We ran optB88-vdW on MoCl5 adsorbed on bare C54-TiSi2(001) (coverage 0.64 per nm², reacted: split into MoCl3 (on Si and Ti) and 2 × Cl (on Ti), 2 Mo-Cl bonds opened) (remark: not checked against measurements; the thin slab distorts; the surface is metastable, as it has a lower form; other products may be lower) and found that its reactive adsorption energy from the gas (negative if exothermic) is -7.78 eV.
We ran RPBE//rev-vdW-DF2 on the reaction MoOBr* → MoBr* + O* on Si-terminated tetragonal MoSi2(112) precovered with 12.1 O per nm² (1.24 nm² cell) (remark: the layer has a lower arrangement that the search missed; the barrier may be too high, as the path starts above the reactants' lowest state; the surface itself rearranges; the layer rearranges into a higher form than its reference, and a lower one may exist; may include a further rebuilding of the surface) and found that its energy of the transition state less that on the clean surface, both relative to the gas is 3.44 eV.
When the reactant complex of the gas-phase abstraction AlF3 + CH3 → AlF2 + CH3F (doublet) is calculated with PW6B95-D3(BJ)//ωB97X-D3(BJ) (remark: not checked against measurements), the enthalpy at 298 K relative to the separated reactants is -49.2 kJ/mol.
We ran HSE06 on r2SCAN+rVV10 geometries on the anatase polymorph of TiO2 with substitution of 1 Ti by Lu and 1 O by F in every 8 formula units (lowest-energy configuration found, zero stress) (remark: the same calculation in r2SCAN+rVV10 missed its lab check; these methods wrongly put other TiO2 phases below rutile) and found that its energy relative to the rutile phase is -96.8 meV per formula unit.
We ran rev-vdW-DF2//r2SCAN+rVV10 on ZnEt2 adsorbed on a free monolayer of MoS2, with one top S in 16 missing (coverage 0.72 per nm², intact) (remark: not checked against measurements) and found that its adsorption energy (negative if bound) is -0.55 eV.
We ran LAK + Boltzmann transport with a constant mean free path on HfBe2 (space group P6/mmm) (after r2SCAN structural relaxation) (remark: the same calculation in r2SCAN missed its lab check; the lattice has imaginary phonons at 295 K in one or more functionals) and found that its ordinary weak-field Hall coefficient at 295 K (negative if electron-like) (field along a) is 0.841 ×10⁻¹⁰ m³/C, its ordinary weak-field Hall coefficient at 295 K (negative if electron-like) (field along c) is 3.26 ×10⁻¹⁰ m³/C and its ordinary weak-field Hall coefficient at 295 K (negative if electron-like) (averaged over directions) is 1.65 ×10⁻¹⁰ m³/C.
We ran B2GP-PLYP-D3(BJ)//ωB97X-D3(BJ) on the gas-phase ion-pair formation e⁻ + InMe(OSiMe3) → InMe⁺ + OSiMe3⁻ + e⁻ (remark: not checked against measurements) and found that its thermochemical threshold energy at 0 K is 7.11 eV.
We ran ωB97M-V//ωB97X-D3(BJ) on the gas-phase dissociation MoCl4(NH2)⁻ → MoCl4⁻ + NH2 (remark: not checked against measurements) and found that its dissociation energy at 0 K is 3.05 eV.